Formula	Space group	Case	Theory	Remark	Net moment [μB per atom]
Ti3PbB	Pm-3m	lattice fixed to that of Ti3GaB	DFT-PBEsol	-	0.00
CuSiO3	Pmma	+1% biaxial strain in the (001) plane, other dimensions held	vdW-DF-C09	not the ground state	0.00
Mn2InGe	P4/mmm	-	rev-vdW-DF2	-	0.96
Mg3Mn3Se4Te2	P3m1	-	mTASK	not the ground state	1.25
TiCoGe	P-62m	(0001) biaxial strain, ε_∥ = +3.6%, ε_⊥ = 0	DFT-PBEsol	-	0.15
GdNi4Sn	Cmmm	-	HSE12	-	1.64
ReFe2In	Fm-3m	lattice fixed to that of MnFe2In	WC	-	0.48
Ba2IrPtO6	Fm-3m	-	hybrid DFT (HSE06)	not the ground state	0.28